First-principles data

formula	space group	case	theory	remark	result
amorphous In-Ga-Zn oxide (In:Ga:Zn = 1:4:1)	-	O atom (bonded to 2 Ga and 1 Zn at 1.82 to 2.01 Å), defect-free, quenched sample 2	r2SCAN with semicore states	such values missed their lab check; a learned potential made the glass	nuclear quadrupole coupling constant C_Q of ¹⁷O 4.93 MHz
scandium trialuminide	Pm3̄m	freestanding (100) thin film (t = 0.61 nm), 3 atomic layers, Al-terminated on both sides, ordered H adlayer of 6 atoms/nm² on the top surface	r2SCAN	-	relaxed interlayer spacing d_1,2 (layers numbered from the top) 2.066 angstrom; relaxed interlayer spacing d_2,3 (layers numbered from the top) 2.047 angstrom
polar orthorhombic ZrO₂ containing Si on 6.25% of the cation sites in a planar arrangement, adjacent cation planes normal to the b axis being filled in turn	-	stress-free Zr₃₀Si₂O₆₄ supercell, uniform polarization switching through the Pbcm phase, oxygen passing through the cation planes	HSE06 on r2SCAN+rVV10 geometries	-	calculated bandgap (at the transition state) 5.0 eV
Si–Si bond scission in SiH(GeH₃)(SiH₃)-SiH₃ (SiGe cluster model) by aqueous F⁻	-	plus 3 explicit H2O, etchant conc. 1 M, proceeding associatively	B3LYP-D4/C-PCM	this method missed its lab check	increase in Gibbs energy at 25 °C across the pair of points setting the barrier in ωB97M-V 133.1 kJ mol⁻¹
hydroxylated monoclinic HfO2(-111), with 2.3 terminal OH and 2.3 bridging OH per nm²	-	band of the bend of OH bonded to two Hf (the 5th highest in wavenumber of 5 such; one mode per cell) at the reacting site after the step O-H* + HfI4 → O-HfI3* + HI, 1.3 nm² cell	r2SCAN+rVV10	not checked against measurements; the product may have lower forms	infrared intensity I⊥ (per cell, field perpendicular to the surface plane) 2.7 km/mol
the Σ57 (445)[1-10] symmetric tilt grain boundary in bcc Mo	-	-	r2SCAN	not checked against measurements	interfacial work of separation 4.40 J m-2
In-Zn-O in the amorphous phase (In:Zn at. ratio 1:3)	-	O atom (neighbours Zn at 1.94 Å (which has 4 O), Zn at 1.96 Å (3 O), In at 2.20 Å (5 O), Zn at 2.21 Å (5 O); 2.81 Å from the defect) at an O vacancy (charge +1; the missing O was bonded to 1 In and 3 Zn; nearest metals Zn at 1.9 Å, Zn at 2.0 Å, Zn at 2.1 Å, In at 2.2 Å and Zn at 3.1 Å)	r2SCAN	a learned potential made the glass; it may ionize in a larger cell; this form is never the stable one in HSE06	l = 0 component of the spin population in the atom's PAW augmentation sphere 0.005 electrons; spin-up minus spin-down p occupancy of the atom's PAW sphere 0.053 electrons
helium–bismuth neutral-atom pair in isolation	-	pair energy minus the sum of the isolated-atom energies, lowest state found	scalar-relativistic Hartree-Fock	not checked against measurements; lacks spin-orbit coupling, which matters here	interaction potential at an internuclear distance of 3.25 Å 0.064 eV
gaseous Se(SiMe3)F	-	name: fluoro(trimethylsilyl)selenium	ωB97X-D3(BJ)	-	Se–Si distance 2.296 angstrom; Se–F distance 1.781 angstrom; F–Se–Si interatomic angle 94 deg
the reaction cyclo[CH2CH2CH2CH2CHCH]* → cyclo[CH2CH2CH2CHCHCH]* + H* on Ir(111)	-	-	harmonic transition-state theory on RPBE//rev-vdW-DF2	-	log10 of the backward rate constant in site⁻¹ s⁻¹ at 300 °C and unit coverages 5.5; log10 of the probability of reaction per surface impingement from the gas at 300 °C -9.2
In-Ga-Zn oxide (amorphous, 1:3:2 metal atomic ratio)	-	O atom (bonded to 1 In and 2 Ga; 3.21 Å from the defect) at an O vacancy holding one H (charge -1; as H on metal; the missing O was bonded to 2 Ga and 1 Zn; nearest metals Zn at 1.9 Å, Ga at 2.0 Å, Ga at 2.7 Å, Ga at 3.2 Å and In at 3.4 Å)	r2SCAN	not checked against measurements; a learned potential made the glass; metals trap two of the electrons, and in HSE06 such forms are almost never as stable as charge +1; without the cell's charged background, about 0.2 eV higher per unit of positive charge; with the core hole its sign may differ	initial-state O 1s core-level binding energy shift relative to the O average in the defect-free film -0.06 eV; O 1s binding energy shift in the initial-state approximation, relative to the same atom without the defect 0.03 eV
a free-standing (010) film of 8 cation layers cut from polar orthorhombic (Pca21) Hf0.5Zr0.5O2	-	polar axis c, Hf and Zr in alternate planes, in-plane lattice relaxed, with areas as cut, bare	r2SCAN+rVV10	this method missed its lab check	cation interlayer relaxation Δd_1,2 vs. bulk (counted from the surface inward, top and bottom averaged) -3.5 %; cation interlayer relaxation Δd_2,3 vs. bulk (counted from the surface inward, top and bottom averaged) 0.2 %; cation interlayer relaxation Δd_3,4 vs. bulk (counted from the surface inward, top and bottom averaged) -0.5 %; cation interlayer relaxation Δd_4,5 vs. bulk (counted from the surface inward, top and bottom averaged) 0.0 %
hydroxylated α-cristobalite SiO₂(101) (single silanols, 4.9 OH/nm²)	-	reaction O-H* + BMe3 → O-BMe2* + CH4 (first ligand exchange), cell area 1.63 nm²	HSE06-D3(BJ)//r2SCAN+rVV10 with a ωB97M-V cluster correction	r2SCAN+rVV10 missed its lab check on barriers	energy barrier relative to the adsorbed reactants 1.08 eV; E(TS) − E(separated reactants) 0.65 eV; reverse activation energy relative to the adsorbed products 2.38 eV; overall barrier height including desorption, max(Ej − Ei) over all states i and later states j 1.08 eV
amorphous InGaZnO₄	-	O atom (bonded to 1 In and 2 Ga; 3.46 Å from the defect) at an O vacancy holding one H (charge +1; as H on metal; the missing O was bonded to 2 Ga and 1 Zn; nearest metals Ga at 1.9 Å, Zn at 2.4 Å, Ga at 2.9 Å, Ga at 3.0 Å and In at 3.5 Å)	r2SCAN	such values missed their lab check; a learned potential made the glass	nuclear quadrupole coupling constant C_Q of ¹⁷O 4.75 MHz; electric-field-gradient (EFG) asymmetry η 0.37
Mn at the Σ11 (113)[1-10] symmetric tilt grain boundary in fcc Rh	-	most stable site, one solute atom per 0.84 nm²	r2SCAN	-	shortest Mn-Rh distance from the solute 2.50 angstrom; atoms-in-molecules (AIM) charge of the Mn solute atom 0.89 e; Hirshfeld-projected local moment on the Mn impurity atom 3.65 μ_B; manganese solute atomic volume from Voronoi analysis 14.0 Å^3
CCHCHCHCC on Al-terminated Al₃Ti(110)	-	-	RPBE//rev-vdW-DF2	the same calculation in rev-vdW-DF2 missed its lab check	formation energy ΔEf with respect to gaseous CH₄ and H₂ 10.07 eV
Ni_i in amorphous Al₂O₃	-	ensemble mean over amorphous models, lowest-energy site in each	PBEsol on r2SCAN geometries	not checked against measurements; a learned potential made the glass; this method may prefer other sites; inside a band	charge-state transition level (-/0) referenced to the VBM 3.89 eV
1T-tantalum carbosulfide	P3̄m1	cell and coordinates from the r²SCAN meta-GGA	LAK	without dispersion, so weakly bound layers or chains may lie too far apart	ballistic conductance per unit area across the (0001) plane 0.0628 ×10¹⁵ S/m²; ballistic conductance per unit area across the (101̄0) plane 0.473 ×10¹⁵ S/m²; ballistic conductance per unit area across the (112̄0) plane 0.477 ×10¹⁵ S/m²; ballistic conductance per unit area across the (101̄1) plane 0.452 ×10¹⁵ S/m²
Pca2₁ ZrO₂ with Lu on 6.25% and Nb on 6.25% of the cation sites	-	zero pressure, single Zr₂₈Lu₂Nb₂O₆₄ SQS realization, uniform (no nucleation or domain walls) switching via Pbcm with through-plane O displacement past the cations	r2SCAN	not checked against measurements	barrier height for polarization switching 137.2 meV per formula unit; energy difference between the reversed and initial states at fixed dopant positions 0.4 meV per formula unit; ½ΔP on switching, c-axis component 67.9 μC/cm2
beta-silicon nitride	-	vacancy–H complex (V_{N}–Hᵢ), charge +1, spin 1/2, on the N site with 3 Si at a mean 1.73 Å, about Cs symmetry, nucleus: N with 3 Si at 1.70 to 1.73 Å, 4.67 Å from the atom with the most spin	PBEsol on HSE06 geometries	this charge is never the stable one	a_iso(¹⁴N) 11.3 MHz; axial part b of the ¹⁴N hyperfine interaction (A∥ = a_iso + 2b) 1.94 MHz; quadrupolar coupling constant CQ for nitrogen-14 -1.91 MHz; site spin magnetisation (Voronoi-cell integration) 0.038 electrons
adsorbate-free Ru (0001) facet	-	surface Ru atom (bonded to 9 Ru, and to N and C of the adsorbate; 0.1 Å above the adsorbate-free surface's top heavy atom; one of 2 alike) beside intact adsorbed 1,2,4-triazole, adsorption density 0.99 nm⁻²	r2SCAN+rVV10	-	min. Ru-Ru bond distance 2.60 angstrom; maximum bond distance r_max(Ru–Ru) 2.80 angstrom; distance from surface Ru to the bonded N atom of the adsorbate 2.18 angstrom; distance from surface Ru to the bonded C atom of the adsorbate 2.52 angstrom
(benzene)(1,3-cyclohexadiene)ruthenium adsorbed on bare RuAl(110)	-	coverage 1.00 × 10¹⁴ cm⁻², molecular state	r2SCAN+rVV10	partly dissociated, with a bond stretched by over 18%; at best metastable, as a reacted form is lower in r2SCAN+rVV10	surface preparation energy (distortion to the adsorption geometry) 1.12 eV; deformation energy of the adsorbate 4.02 eV; interaction energy (E_int) of the distorted fragments, adsorbate and surface -7.94 eV; adsorption energy contribution from nonlocal vdW correlation -1.09 eV
otherwise H-saturated Si(110) surface	-	loss peak (mostly the Si-H stretch of SiH bonded to three Si) in the infrared difference spectrum (after less before, reacting groups only, field normal to the surface, 20 cm-1 line width) of the step Si2H6(g) → SiH3* + SiH3* (at two bonded surface atoms (bare Ge and bare Ge)), 1.3 nm² surface cell	r2SCAN+rVV10	not checked against measurements; this method's intensities are noisy on Si and Ge, and weak ones by twofold or more; the product may have lower forms	equivalent single-line IR intensity of the bleach (peak-height basis, per cell) 19 km/mol
initially bare Cu(100), after adsorbing 15.8 O per nm²	-	removal of one surface atom as CuO(g), 1.01 nm² cell	r2SCAN+rVV10	not checked against measurements; a rebuilt layer, which a real surface needn't reach; an upper bound; r2SCAN+rVV10's magnetism here may be an artefact	energy of removal at the most favourable site found, using surface ligands where any are needed 5.31 eV